Q: What does PET-OMAD-S (machine-learned potential) give for In2BPAs2 in Pm?
A: The lowest ω_opt(Γ) (< 0 if imaginary) is 30.76 cm-1.

Q: What does r2SCAN+D3(BJ) give for V2Mo2STe7 in P3m1 (+0.5% uniaxial strain along [0001])?
A: The magnetization M is 0.2 μ_B/atom.

Task: estimate the LDA result for Sc4P3S in Cmmm (-1.6% biaxial strain in the (100) plane).
Answer: calculated band gap 0.0 eV

Q: What does r²SCAN give for Ag5Te2Se in C2/c (+2.4% biaxial strain in the (001) plane, other dimensions held)?
A: The E(ε) − E(0) is 6.549 meV/atom and the half-trace of the in-plane stress tensor (compression negative) is 1.560 GPa.

Task: estimate the HSE result for ScVTa2O8 in P2 (-3% biaxial strain in the (001) plane).
Answer: highest spin moment of any atom 1.848 μB

Task: estimate the rVV10 result for CBrN in Pmmn (at 1.5 GPa).
Answer: lowest ω_opt(Γ) (< 0 if imaginary) 69.64 cm-1

Task: estimate the SevenNet-0 (machine-learned potential) result for SnCr2FeO6 in R3.
Answer: arithmetic mean of the Voigt and Reuss shear moduli 54.70 GPa, VRH-averaged elastic modulus E 148.4 GPa, single-crystal elastic constant C11 263.9 GPa, single-crystal elastic constant C12 156.5 GPa, single-crystal elastic constant C13 130.1 GPa and single-crystal elastic constant C33 211.2 GPa

Q: What does rVV10 give for C3H5NS2 in P-1 (at 4.5 GPa)?
A: The electron band mass is 2.17 m0.

Q: What does GGA-PBEsol give for TiFe3PtNi in Pm (on the lattice of MnFe3PtNi)?
A: The magnetization M is 0.9 μ_B/atom.

Q: What does GGA-PBEsol give for HfSi6C3Ge4 in R3m?
A: The DOS near EF (about ±0.4 eV) is 0.222 states/eV per atom.

Q: What does GGA-PBEsol give for TiAgBaNaS4 in I-4?
A: The single-crystal elastic constant C44 is 11.15 GPa.

Q: What does TPSS give for PtPd3Ta4 in Fmm2 (remark: doubtful: it includes the strain energy of another functional's geometry)?
A: The enthalpy of formation is -0.3 eV per atom.